Simulation summary

compound & system & theory & Mn–F bond length [Å] & shortest Mn–OH2 bond length [Å] & longest Mn–OH2 bond length [Å] \\
\hline
[MnF$_2$(H$_2$O)$_4$] in aqueous solution & high-spin octahedral, S = 5/2 & B3LYP-D4/C-PCM with no outer waters & 2.009 & 2.309 & 2.316 \\
aqueous [MnF(H2O)5]⁺ & octahedral, sextet & B3LYP-D4/C-PCM with no outer waters & 1.987 & 2.253 & 2.258 \\